Calculated properties

compound  symmetry  system  expt.  theory  result
Mg2Fe3Si3N8  C2  -  -  r²SCAN  G 94 GPa; elastic modulus (E) 242 GPa
(10-12)-oriented α-zirconium surface  -  -  Zr (α (hcp), P63/mmc): mean surface energy = 1.9 J/m²  r2SCAN+D4  E_surf 1.91 J/m2
TiNbO4  P21212  double counting: following, bands: r2scan, kelvin: 600, wavelength: 5000  -  r2SCAN+DMFT at 600 K with no U on the anions, paramagnetic, from the conductivity under 0.5 eV  ħω_p (DMFT, σ(ω) integrated from 0 to 0.5 eV) 2.27 eV
Cs2Se2S  Pmn21  -  -  r²SCAN  formation enthalpy -0.99 eV per atom
(02-21)-oriented Cs2Rb3KTa2O8 surface  R3  -  -  r²SCAN  E_surf 0.24 J/m2
Li2CaSi (lithium calcium silicide)  Fm-3m  -  -  r²SCAN  formation enthalpy -0.37 eV per atom
ScSbO4  Cmmm  temperature: 300, mass of: Sb, mass: 180.9  -  Boltzmann equation in r2SCAN, with Sb's mass set to 180.9  coherence fraction κ_C/(κ_P + κ_C) at room temperature from r2SCAN BTE calculations with one element's mass modified 0.86 %; relative weight of four-phonon processes in the scattering of heat-conducting phonons at room temperature after changing the mass of one atomic species (r2SCAN Boltzmann transport) 3.3 %; κ-weighted median phonon MFP at room temperature with mass substitution on one element (Boltzmann transport, r2SCAN meta-GGA) 70.0 nm; lattice thermal conductivity along the a axis at room temperature from the Boltzmann transport equation in r2SCAN with the atomic mass of one element changed 18.78 W m-1 K-1; b-axis lattice thermal conductivity at room temperature (BTE, r2SCAN) with the atomic mass of one element changed 28.62 W m-1 K-1; lattice thermal conductivity along the c axis at room temperature (BTE, r2SCAN, one element's mass modified) 52.20 W m-1 K-1
Li2TaNbO4 (lithium tantalum niobium oxide)  Pmma  -  -  HSE  calculated E_g 2.51 eV
ScGaSi (scandium gallium silicide)  Cmcm  -  -  GGA-PBEsol  formation enthalpy -0.59 eV per atom
LaIrO3  Pnma  -  -  r²SCAN  r2SCAN phonon thermal conductivity in the a direction at room temperature from Boltzmann transport theory 7.50 W m-1 K-1; BTE-calculated b-direction phonon thermal conductivity κ_ph at room temperature in r2SCAN 6.00 W m-1 K-1; κ_L along c at room temperature (r2SCAN-BTE) 6.44 W m-1 K-1; mean free path above which phonons carry half of the heat at room temperature (Boltzmann transport, r²SCAN) 25.9 nm; isotope-pure κ_ph at room temperature, averaged over directions (BTE, r2SCAN) 6.68 W m-1 K-1; four-phonon contribution to the total scattering rate of heat-carrying phonons at room temperature (BTE, r2SCAN) 5.7 %
(111)-oriented BWO surface  Pca21  -  -  r²SCAN  E_surf 0.67 J/m2
HfTi3  P63/mmc  (20-21) surface  -  r²SCAN  E_surf 2.07 J/m2
K2SnTe5 (potassium tin telluride)  I4/mcm  -  -  HSE  calculated smallest valence-to-conduction band separation at the same k-point 1.13 eV; calculated SOC-corrected band gap 1.04 eV
famatinite-type InGa3N4  -  -  -  HSE  net magnetization 0.00 μB per atom
PbYBiZrO6  P4bm  -  -  HSE  calculated smallest valence-to-conduction band separation at the same k-point 2.60 eV
MgZnAsI  P-3m1  temperature: 900, bands: hse06, carriers: electrons, doping: 19  -  AMSET without the carriers' screening of phonons (r2SCAN's bands fitted to HSE06's, with spin-orbit coupling)  inverse electron lifetime due to polar phonons in the impurity-free crystal at 900 K 272.8 per ps; S (AMSET, n_e = 10¹⁹ cm⁻³, T = 900 K) -486 μV/K